5-layer stack of MoS2 in AbA BaB CbC BcB CbC stacking, stacking listed bottom to top, anions in uppercase
functional: rev-vdW-DF2
remark: not checked against measurements
interlayer spacing between layers 1 and 2 from the bottom (nearest atomic planes): 3.040 Å
interlayer spacing between layers 2 and 3 from the bottom (nearest atomic planes): 3.015 Å
interlayer spacing between layers 3 and 4 from the bottom (nearest atomic planes): 3.041 Å
interlayer spacing between layers 4 and 5 from the bottom (nearest atomic planes): 3.041 Å

7-layer-thick WSe2 film stacked AbA-BcB-CaC-AbA-BcB-CaC-AbA, stacking listed bottom to top, anions in uppercase
functional: optB86b-vdW
remark: not checked against measurements
interlayer spacing between layers 1 and 2 from the bottom (nearest atomic planes): 3.196 Å
interlayer spacing between layers 2 and 3 from the bottom (nearest atomic planes): 3.196 Å
interlayer spacing between layers 3 and 4 from the bottom (nearest atomic planes): 3.197 Å
interlayer spacing between layers 4 and 5 from the bottom (nearest atomic planes): 3.197 Å
interlayer spacing between layers 5 and 6 from the bottom (nearest atomic planes): 3.196 Å
interlayer spacing between layers 6 and 7 from the bottom (nearest atomic planes): 3.197 Å

a 6-layer stack of InSe in AbbA BccB CaaC AbbA BccB CaaC stacking, sites lettered from the bottom, anions in capitals
functional: LDA
remark: not checked against measurements
interlayer spacing between layers 1 and 2 from the bottom (nearest atomic planes): 2.866 Å
interlayer spacing between layers 2 and 3 from the bottom (nearest atomic planes): 2.865 Å
interlayer spacing between layers 3 and 4 from the bottom (nearest atomic planes): 2.871 Å
interlayer spacing between layers 4 and 5 from the bottom (nearest atomic planes): 2.866 Å
interlayer spacing between layers 5 and 6 from the bottom (nearest atomic planes): 2.867 Å

a 5-layer stack of BN in Ab Bc Cb Ba Ac stacking, sites lettered from the bottom, anions in capitals
functional: optB86b-vdW
remark: not checked against measurements
interlayer spacing between layers 1 and 2 from the bottom (nearest atomic planes): 3.259 Å
interlayer spacing between layers 2 and 3 from the bottom (nearest atomic planes): 3.263 Å
interlayer spacing between layers 3 and 4 from the bottom (nearest atomic planes): 3.247 Å
interlayer spacing between layers 4 and 5 from the bottom (nearest atomic planes): 3.258 Å

5-layer stack of WS2 in AbA CaC AbA CaC AcA stacking, stacking listed bottom to top, anions in uppercase
functional: LDA
remark: not checked against measurements
interlayer spacing between layers 1 and 2 from the bottom (nearest atomic planes): 2.939 Å
interlayer spacing between layers 2 and 3 from the bottom (nearest atomic planes): 2.942 Å
interlayer spacing between layers 3 and 4 from the bottom (nearest atomic planes): 2.942 Å
interlayer spacing between layers 4 and 5 from the bottom (nearest atomic planes): 2.949 Å

a 5-layer stack of H-MoTe2 in AbA BcB AbA BcB AbA stacking, sites lettered from the bottom, anions in capitals
functional: r2SCAN+rVV10
interlayer spacing between layers 1 and 2 from the bottom (nearest atomic planes): 3.568 Å
interlayer spacing between layers 2 and 3 from the bottom (nearest atomic planes): 3.562 Å
interlayer spacing between layers 3 and 4 from the bottom (nearest atomic planes): 3.562 Å
interlayer spacing between layers 4 and 5 from the bottom (nearest atomic planes): 3.568 Å

3-layer stack of MoSi2N4 in AbBcBbA CaAbAaC AbBcBbA stacking, stacking listed bottom to top, anions in uppercase
functional: optB86b-vdW
remark: not checked against measurements
interlayer spacing between layers 1 and 2 from the bottom (nearest atomic planes): 2.987 Å
interlayer spacing between layers 2 and 3 from the bottom (nearest atomic planes): 2.987 Å

a stack of MoS2, MoS2 and WS2 (bottom to top) in AbA BcB AbA stacking, sites lettered from the bottom, anions in capitals, strained to a common lattice
functional: optB86b-vdW
remark: not checked against measurements
interlayer spacing between layers 1 and 2 from the bottom (nearest atomic planes): 3.036 Å
interlayer spacing between layers 2 and 3 from the bottom (nearest atomic planes): 3.051 Å

a 3-layer stack of WSi2N4 in AbBcBbA CaAbAaC AbBcBbA stacking, sites lettered from the bottom, anions in capitals
functional: r2SCAN+rVV10
interlayer spacing between layers 1 and 2 from the bottom (nearest atomic planes): 2.993 Å
interlayer spacing between layers 2 and 3 from the bottom (nearest atomic planes): 2.993 Å

WSe2/MoSe2/WSe2 trilayer with AbA CaC AbA stacking, site letters run upward, cations lowercase and anions uppercase, layers constrained to equal in-plane lattice constants
functional: r2SCAN+rVV10
remark: not checked against measurements
interlayer spacing between layers 1 and 2 from the bottom (nearest atomic planes): 3.271 Å
interlayer spacing between layers 2 and 3 from the bottom (nearest atomic planes): 3.271 Å

a 4-layer stack of MoSe2 in AbA BcB CaC BcB stacking, sites lettered from the bottom, anions in capitals
functional: r2SCAN+rVV10
interlayer spacing between layers 1 and 2 from the bottom (nearest atomic planes): 3.251 Å
interlayer spacing between layers 2 and 3 from the bottom (nearest atomic planes): 3.245 Å
interlayer spacing between layers 3 and 4 from the bottom (nearest atomic planes): 3.252 Å

4-layer stack of GaSe in AbbA BccB CaaC AbbA stacking, stacking listed bottom to top, anions in uppercase
functional: r2SCAN+rVV10
interlayer spacing between layers 1 and 2 from the bottom (nearest atomic planes): 3.306 Å
interlayer spacing between layers 2 and 3 from the bottom (nearest atomic planes): 3.300 Å
interlayer spacing between layers 3 and 4 from the bottom (nearest atomic planes): 3.306 Å